Computed values

Cd7HgS6Se2 (space group P3m1, trigonal), Br replacing Se (Br_{Se}) (next to 4 Cd), 1 in every 6 substituted by r2SCAN -> unit cell dimension a 4.222 angstrom, unit cell dimension c 27.62 angstrom, mean dopant-site bond length (CN = 4) 2.884 angstrom, per-atom volume change ΔV/V0 1.294 %
BaPtIn2 (space group P21/m) by PBEsol -> unit cell dimension a 4.527 angstrom, length of lattice vector b 8.011 angstrom, unit cell dimension c 6.109 angstrom, volumetric mass density 9.062 g/cm3, mean nearest-neighbor separation 2.879 angstrom, mean bond length at the Ba site for 13-fold coordination 3.539 angstrom
SrAl2Te4 (space group P4/nbm, tetragonal), Mg replacing Al (Mg_{Al}) (site 2 of 2), 1 in every 8 substituted by r2SCAN -> unit cell dimension a 8.338 angstrom, unit cell dimension c 6.853 angstrom, mean dopant-site bond length (CN = 4) 2.784 angstrom, per-atom volume change ΔV/V0 0.577 %
HfCrPt6 (space group P4/mmm, tetragonal) by PBEsol -> unit cell dimension a 3.931 angstrom, unit cell dimension c 7.855 angstrom
CsLiTlBi (space group R3m), Ge substituting for Bi, 1 in 8 by r2SCAN -> unit cell dimension a 4.895 angstrom, unit cell dimension c 21.47 angstrom, mean dopant-site bond length (CN = 3) 2.717 angstrom, per-atom volume change ΔV/V0 -1.869 %
B2 VRu (space group Pm-3m), Ge substituting for V, 25% Ge by r2SCAN (remark: doubtful: the cells may be in different spin or electronic states, so their differences needn't come from the stated change) -> unit cell dimension a 2.995 angstrom, mean dopant-site bond length (CN = 8) 2.594 angstrom, per-atom volume change ΔV/V0 0.855 %
Pb8S4Se3Te (space group P-1, triclinic) by r2SCAN -> unit cell dimension a 4.329 angstrom, length of lattice vector b 7.486 angstrom, unit cell dimension c 15.01 angstrom
Ni2VS4 (space group Imma, orthorhombic) by PBEsol -> unit cell dimension a 6.409 angstrom, length of lattice vector b 6.895 angstrom, unit cell dimension c 9.475 angstrom
TiCoAl (space group P-62m) by r2SCAN -> unit cell dimension a 6.888 angstrom, unit cell dimension c 2.978 angstrom, volumetric mass density 5.445 g/cm3, mean nearest-neighbor separation 2.486 angstrom, separation of the closest pair of atoms 2.383 angstrom
ordered Ta1.5Nb0.5Mo (space group P4/mmm, tetragonal) by r2SCAN -> unit cell dimension a 3.229 angstrom, unit cell dimension c 9.841 angstrom
In4PAs3 (space group P2221), Te substituting for As (site 3 of 3), 1 in 12 by r2SCAN -> unit cell dimension a 6.113 angstrom, length of lattice vector b 12.20 angstrom, unit cell dimension c 6.116 angstrom, mean dopant-site bond length (CN = 4) 2.895 angstrom, per-atom volume change ΔV/V0 2.643 %
ordered Ga0.8Al0.2As (space group Cm, monoclinic), Ge replacing Ga (Ge_{Ga}) (site 2 of 2), 1 in every 12 substituted by r2SCAN -> unit cell dimension a 6.954 angstrom, length of lattice vector b 20.13 angstrom, unit cell dimension c 4.025 angstrom, mean dopant-site bond length (CN = 4) 2.512 angstrom, per-atom volume change ΔV/V0 1.192 %
Ca4Mg3 (space group R-3, rhombohedral) by r2SCAN -> unit cell dimension a 15.09 angstrom, unit cell dimension c 7.006 angstrom
YAgS2 (space group P2_12_12_1, orthorhombic) by r2SCAN -> unit cell dimension a 4.081 angstrom, length of lattice vector b 6.596 angstrom, unit cell dimension c 13.21 angstrom
NaCdSb (space group P4/nmm, tetragonal), Cu replacing Cd (Cu_{Cd}), 1 in every 8 substituted by r2SCAN -> unit cell dimension a 4.569 angstrom, unit cell dimension c 7.692 angstrom, mean dopant-site bond length (CN = 12) 3.162 angstrom, per-atom volume change ΔV/V0 -2.995 %
La2Zn3Ga4Sn (space group C222), Al substituting for Ga (site 2 of 3), 1 in 12 by r2SCAN -> unit cell dimension a 6.200 angstrom, length of lattice vector b 6.206 angstrom, unit cell dimension c 10.72 angstrom, mean dopant-site bond length (CN = 4) 2.573 angstrom, per-atom volume change ΔV/V0 0.062 %
Co3Si (space group P6_3/mmc, hexagonal), vanadium replacing Co, 1 in every 18 substituted by r2SCAN (remark: doubtful: a missing or small moment may come from starting with too little spin, or none) -> unit cell dimension a 4.923 angstrom, unit cell dimension c 3.928 angstrom
LaYRu2Si2 (space group P4mm, tetragonal), Sr replacing La (Sr_{La}), x_Sr = 25% by r2SCAN -> unit cell dimension a 4.232 angstrom, unit cell dimension c 6.903 angstrom, mean dopant-site bond length (CN = 10) 3.264 angstrom, per-atom volume change ΔV/V0 0.754 %
PtPd3Te8 (space group C2/m), P substituting for Te (site 2 of 3), 1 in 24 by r2SCAN -> unit cell dimension a 10.52 angstrom, length of lattice vector b 8.098 angstrom, unit cell dimension c 8.760 angstrom, mean dopant-site bond length (CN = 3) 2.431 angstrom, per-atom volume change ΔV/V0 -1.065 %
Rh2NiGa3 (space group P4/mmm) by r2SCAN -> unit cell dimension a 2.996 angstrom, unit cell dimension c 8.705 angstrom
Zr4Bi2Sb (space group I-42d, tetragonal) by r2SCAN -> unit cell dimension a 8.752 angstrom, unit cell dimension c 8.800 angstrom
Cr8Ru5 (space group R-3m, rhombohedral) by r2SCAN -> unit cell dimension a 4.622 angstrom, unit cell dimension c 26.16 angstrom, volumetric mass density 9.486 g/cm3, mean nearest-neighbor separation 2.424 angstrom, separation of the closest pair of atoms 2.276 angstrom
In2Ga3P3As2 (space group Cm, monoclinic) by r2SCAN -> unit cell dimension a 6.996 angstrom, length of lattice vector b 4.040 angstrom, unit cell dimension c 16.74 angstrom
Hf3Sn2S5Se5 (space group P3m1, trigonal) by r2SCAN+rVV10 -> unit cell dimension a 3.710 angstrom, unit cell dimension c 30.39 angstrom